* HfSiO4 [I41/amd], interstitial P, with the pure elements as reservoirs: DFT-HSE06 (remark: a lower state may be missing; not checked against measurements) formation energy with Fermi level at valence band top (charge -5) 36.54 eV
* zinc-blende indium monophosphide [F-43m, cubic], point defect F_P, at the chemical-potential limit giving the lowest formation energy, Δμ(F) = -3.79 eV, Δμ(P) = -0.71 eV (elemental references): r²SCAN+rVV10 with HSE06 band edges (remark: not checked against measurements) formation energy with Fermi level at valence band top (charge 0) 1.51 eV, formation energy with Fermi level at valence band top (charge -1) 3.26 eV, formation energy with Fermi level at valence band top (charge -2) 4.92 eV, formation energy with Fermi level in mid gap 1.51 eV
* trigonal tellurium, point defect N_Te, at the chemical-potential limit giving the lowest formation energy, Δμ(N) = -1.03 eV, Δμ(Te) = 0 eV (elemental references): r²SCAN+rVV10 with HSE06 band edges (remark: an unsure finite-size correction; not checked against measurements) formation energy with Fermi level at valence band top (charge +1) 4.15 eV, formation energy with Fermi level at valence band top (charge -1) 4.09 eV, formation energy with Fermi level in mid gap 3.78 eV
* germanium-I, point defect K_Ge, at the chemical-potential limit giving the lowest formation energy, Δμ(K) = -0.58 eV, Δμ(Ge) = 0 eV (elemental references): r²SCAN with HSE06 band edges + a hydrogenic model with r²SCAN's band mass (remark: an unsure finite-size correction; not converged with the cell's size; not checked against measurements) formation energy with Fermi level at valence band top (charge 0) 4.45 eV
* IGZO (ZnInGaO4) [R3m, rhombohedral], point defect Cr_Ga, at the chemical-potential limit giving the lowest formation energy, Δμ(Cr) = -1.77 eV, Δμ(Ga) = -0.8 eV (elemental references): r²SCAN with HSE06 band edges (remark: not checked against measurements) formation energy with Fermi level at valence band top (charge +2) -1.62 eV, formation energy with Fermi level at valence band top (charge +1) -0.85 eV, formation energy with Fermi level at valence band top (charge 0) 1.11 eV, formation energy with Fermi level in mid gap 0.66 eV
* 2H-moly disulfide, point defect Zr_Mo, at the chemical-potential limit giving the lowest formation energy, Δμ(Zr) = -2.75 eV, Δμ(Mo) = -0.32 eV (elemental references): r²SCAN+rVV10 with HSE06 band edges (remark: not checked against measurements) formation energy with Fermi level at valence band top (charge 0) 1.62 eV, formation energy with Fermi level at valence band top (charge -1) 1.99 eV, formation energy with Fermi level at valence band top (charge -2) 2.79 eV, formation energy with Fermi level in mid gap 1.25 eV
* wurtzite cadmium(II) selenide [P63mc, hexagonal], point defect Cr_i, best-case growth conditions for incorporation, μ_Cr = -0.02 eV with the elemental standard state as zero: r²SCAN+rVV10 with HSE06 band edges (remark: a lower state may be missing; an unsure finite-size correction; not checked against measurements) formation energy with Fermi level at valence band top (charge +3) -0.56 eV
* boron nitride (BN) [F-43m, cubic], point defect Co_i, best-case growth conditions for incorporation, μ_Co = 0 eV with the elemental standard state as zero: r²SCAN with HSE06 band edges (remark: a lower state may be missing; an unsure finite-size correction; not checked against measurements) formation energy with Fermi level at valence band top (charge +3) 7.75 eV, formation energy with Fermi level at valence band top (charge +2) 8.19 eV